Formula, Symmetry, System, Method, Result
CdBH₅, C2/c, -1% (001) biaxial strain, DFT-HSE06, first-shell Cd bond distance (max.) 1.836 Å
CdZrSi₂O₇, C2, uniaxial [100] strain of -1.5%, DFT-HSE06, first-shell Cd bond distance (max.) 2.269 Å; average lateral strain 0.485 %
MgCdSe₂, Amm2, +0.5% (100) biaxial strain, DFT-HSE06, first-shell Cd bond distance (max.) 2.786 Å; (100) out-of-plane strain -0.323 %
Au₂CdGeS₄, Pmn2₁, -0.8% (100) biaxial strain, DFT-r2SCAN, first-shell Cd bond distance (max.) 2.959 Å; (100) out-of-plane strain 0.569 %